PBEsol run on Sr2Sb2O2Se3 (C2/m) finished: orientationally averaged effective hole mass (harmonic average) = 0.308 m₀, median of the optical transition energies = 2.667 eV
PBEsol run on K2NaAg3C6N6 (P-31m), neutral K interstitial, 54-atom cell, from the pure elements finished: E_form = -1.04 eV
PBEsol run on cubic BiAu7 (Fm-3m, No. 225), neutral missing gold atom (next to 10 Au and 2 Bi), Au-rich environment, 32 atoms per supercell finished: E_form = 0.17 eV
HSE06 run on Sr2Ir2InSi (P4mm), neutral Ir-on-In antisite, 24-atom cell, from the pure elements (remark: doubtful: it includes the strain energy of another functional's geometry) finished: E_form = 1.37 eV
LDA run on tetragonal NiPdSrSb2 (P4/nmm, No. 129) finished: computed band gap = 0.00 eV
LDA run on CsAgBr2Cl (I4/mmm), neutral Cl vacancy, 30-atom cell, from the pure elements (remark: doubtful) finished: E_form = 1.38 eV
WC run on CeO (Fm-3m) finished: DOS near E_F (about ±0.2 eV) = 1.549 states/eV per atom, mean Fermi speed = 1.603 10⁵ m/s
LDA run on trigonal Ta2ScK3O9 (P-3m1, No. 164) (remark: doubtful: it includes the strain energy of another functional's geometry) finished: heat of formation = -2.99 eV atom⁻¹